Computed values

Formula, Symmetry, System, Theory, Remark, Defect formation enthalpy ΔHf [eV]
Sr3Hg2, P4/mbm, "neutral Sr vacancy (4-fold site), 30-atom cell, Sr-rich", r2SCAN meta-GGA, doubtful: it includes the strain energy of another functional's geometry, 1.1
rhombohedral InS, "R3m, no. 160", "V_In⁰ (site 2 of 2), supercell size: 28 atoms, chemical potential limit: S-rich", PBE+D3(BJ), -, 1.6
orthorhombic InGaAsBi, "Pmm2, no. 25", "V_Bi⁰, biaxially strained by +2.4% in the (100) plane (tetragonal {100}), cell of 32 atoms, relative to the elemental phases", GGA-PBE, -, 1.1
cubic Laves phase MgZn2, -, "V_Zn⁰, supercell size: 24 atoms, chemical potential limit: Mg-rich", PW91, doubtful: it includes the strain energy of another functional's geometry, 0.2
monoclinic In2GaAl3P6, "Cm, no. 8", "V_Al⁰ (site 1 of 2), vs. pure elements, 36 atoms/cell", GGA-PBEsol, doubtful: it includes the strain energy of another functional's geometry, 5.0
tetragonal LaCoSi, "P4/nmm, no. 129", "Co_Si⁰, vs. pure elements, 24 atoms/cell", GGA-PBEsol, -, 2.7
Ga3B4As7, Cm, "neutral As vacancy (site 5 of 7), 42-atom cell, from the pure elements", SevenNet-l3i5 (machine-learned potential), -, 0.4
tetragonal MgZn3Te4, "I-42m, no. 121", "V_Zn⁰ (site 2 of 2), vs. pure elements, 32 atoms/cell", PBE+D3, doubtful: it includes the strain energy of another functional's geometry, 2.4
trigonal IrPt3Al6, "P3m1, no. 156", "V_Pt⁰ (site 1 of 3), vs. pure elements, 30 atoms/cell", PET-OMAD-S (machine-learned potential), -, 3.1
tetragonal WSi2, I4/mmm, "neutral Si vacancy, 27-atom cell, W-rich", PET-OMat-S (machine-learned potential), -, 1.7
monoclinic In2Al3As5, "C2, no. 5", "In_As⁰ (site 3 of 3), vs. pure elements, 40 atoms/cell", r2SCAN meta-GGA, doubtful: it includes the strain energy of another functional's geometry, 3.3
rhombohedral Al5N2P2As, "R3m, no. 160", "Cu_i⁰, vs. pure elements, 30 atoms/cell", AM05, doubtful: it includes the strain energy of another functional's geometry, 1.2
δ-Al3Ni2, -, "V_Ni⁰, supercell size: 30 atoms, chemical potential limit: Ni-rich", RPBE, doubtful: it includes the strain energy of another functional's geometry, 2.0
beta-Si3N4, "P63/m, no. 176", "V_Si⁰, supercell size: 42 atoms, chemical potential limit: Si-rich", SevenNet-l3i5 (machine-learned potential), -, 11.1
orthorhombic SnGeSi2O8, "Immm, no. 71", "V_O⁰ (next to 1 Ge, 1 Si and 1 Sn), vs. pure elements, 36 atoms/cell", GGA-PBEsol, -, 4.1
Ga4As3Sb, R3m, "neutral As vacancy (site 2 of 3), 32-atom cell, from the pure elements", PBE+D3(BJ), doubtful: it includes the strain energy of another functional's geometry, 2.9
In2CO, R3m, "neutral C vacancy, 28-atom cell, from the pure elements", vdW-DF-cx, doubtful: it includes the strain energy of another functional's geometry, -1.7
tetragonal InGa2AlAs4, "P-4m2, no. 115", "V_In⁰, vs. pure elements, 64 atoms/cell", PET-OMat-S (machine-learned potential), -, 2.3
hexagonal NbWAlC, "P-6m2, no. 187", "Nb_W⁰, vs. pure elements, 32 atoms/cell", r2SCAN meta-GGA, -, -1.4
rhombohedral GaIn6P7, "R3m, no. 160", "V_P⁰ (site 1 of 7), vs. pure elements, 42 atoms/cell", GGA-PBEsol, doubtful, 2.3
rutile VO2, -, "Vac_O⁰, supercell size: 24 atoms, chemical potential limit: V-rich", GGA-PBEsol, -, 0.2
monoclinic GaAlO3, "Cm, no. 8", "V_Ga⁰ (6-fold site), vs. pure elements, 30 atoms/cell", GGA-PBE, -, 9.1
tetragonal MgO, "P42/mnm, no. 136", "H_i⁰, supercell size: 32 atoms, chemical potential limit: Mg-rich", GGA-PBE, doubtful: it includes the strain energy of another functional's geometry, 2.6
orthorhombic CdZn5O6, "Pmm2, no. 25", "V_Zn⁰ (site 2 of 3), vs. pure elements, 24 atoms/cell", SevenNet-l3i5 (machine-learned potential), -, 5.3
trigonal WMoSeTe3, "P3m1, no. 156", "Mo_Te⁰ (site 1 of 3), vs. pure elements, 24 atoms/cell", GGA-PBE, doubtful: it includes the strain energy of another functional's geometry, 3.9
tetragonal Sc2O2Se, "I4/mmm, no. 139", "V_Sc⁰, vs. pure elements, 45 atoms/cell", GGA-PBEsol, doubtful: it includes the strain energy of another functional's geometry, 8.6
orthorhombic Mo2S3Se, "Pmm2, no. 25", "Se_i⁰, vs. pure elements, 24 atoms/cell", GGA-PBE, doubtful: it includes the strain energy of another functional's geometry, 3.1
EuGe2-type SrGe2, -, "V_Sr⁰, supercell size: 27 atoms, chemical potential limit: Sr-rich", PBE+D3(BJ), doubtful: it includes the strain energy of another functional's geometry, 3.3
triclinic Ge11Si, "P1, no. 1", "V_Ge⁰ (site 5 of 11), supercell size: 24 atoms, chemical potential limit: Si-rich", DFT-LDA, doubtful: it includes the strain energy of another functional's geometry, 2.9
pyrite-type RuO2, -, "V_O⁰, supercell size: 24 atoms, chemical potential limit: O-rich", GGA-PBEsol, -, 4.0
TiZrPTe2, -, "Te_P⁰ in a sheet, vs. pure elements, 35 atoms/cell", PET-MAD-S 1.6 (machine-learned potential), -, 1.5
trigonal PtPBr, "P3m1, no. 156", "V_P⁰, vs. pure elements, 27 atoms/cell", PET-OMAD-S (machine-learned potential), doubtful: it includes the strain energy of another functional's geometry, 2.2